When the (1 0 0) Sc₃S₄ surface (No. 139) is calculated with r2SCAN meta-GGA, the surface energy is 0.5 J/m².
We ran r2SCAN meta-GGA on the (11-20) Re₆IrB₃ surface (No. 186) and found that its surface energy is 3.3 J/m².
When the (20-21) LuHf₃Be₄Ge₃Si surface (No. 187) is calculated with r2SCAN meta-GGA, the surface energy is 1.8 J/m².
When the (02-21) surface of NiB12 (R-3m) (no spin) is calculated with r2SCAN meta-GGA, the surface energy is 1.5 J/m².
When the (10-10) tin monoxide surface (No. 159) is calculated with r2SCAN+rVV10, the surface energy is 0.4 J/m².
We ran r2SCAN meta-GGA on the (3 1 -1) U₂Cr₂C₃ surface (No. 12) and found that its surface energy is 1.7 J/m².
When the (10-10) surface of Sr2AlRhO6 (P63/mmc) is calculated with r2SCAN meta-GGA, the surface energy is 1.0 J/m².
When the (11-23) B₂AsP surface (No. 160) is calculated with r2SCAN+rVV10, the surface energy is 2.0 J/m².